DFT results

[r²SCAN] BaAg₂SiTeS₂Se (space group Cm) (remark: doubtful: the cell and its end members may not have kept one structure): energy of mixing from BaAg2SiS3Se and BaAg2SiTe3Se in the Cm structure = 17.91 meV/atom